{"compound": "Fr2VOF5", "space_group": "I4mm", "method": "DFT (PBEsol)", "V/N [Å³ per atom]": 21.0}